Calculated properties

(31-1) monoclinic Cu2ZnSnTe2Se2 surface (C2); r²SCAN+rVV10; surface energy 0.52 J/m^2
(11-23) rhombohedral SrBi3O6 surface (R-3); r2SCAN meta-GGA; surface energy 0.24 J/m^2